Cd1 Hg1 S4 Zn2 in No. 8 by PET-MAD-S 1.6 (machine-learned potential) => lowest optical phonon frequency at Γ (imaginary shown as negative) 27.82 1/cm